{"formula": "CsRbAgCl7", "sg": "I-4m2", "xc": "DFT-PBEsol", "remark": "doubtful: the cell and its end members may not have kept one structure", "ΔE_mix vs. I4/mmm Cs2AgCl7 and I4/mmm Rb2AgCl7 [meV atom⁻¹]": 0.431}